Calculated properties

WZrS$_3$Se in P3m1 was studied in LDA (remark: doubtful), where its DOS near E$_F$ (about ±0.2 eV) equals 0.204 states/eV per atom.